Calculated properties

| Crystal | Space group | System | Theory | Result | measured |
|---|---|---|---|---|---|
| LiSbTeO6 | P312 | - | vdW-DF-cx | formation energy -1.39 eV/atom | - |
| ferroelectric NbLiO3 | R3c | - | HSE06 | calculated band gap 5.03 eV | band gap 4.2 eV (trigonal, single crystal) |
| Cs2SiB4O9 | C2 | gap: G0W0 | the Bethe-Salpeter equation (on r2SCAN's bands, from G0W0's gap) | calculated photon energy of the first bright exciton (counted from G0W0's gap) 7.78 eV | - |
| Li2Mg2S3 | R-3m | gap: HSE06, wavelength: 589, thickness: 500 | r2SCAN with independent particles and HSE06's gap, at long wavelengths | long-wave refractive index by independent particles 2.15; long-wave birefringence by independent particles 0.003 | - |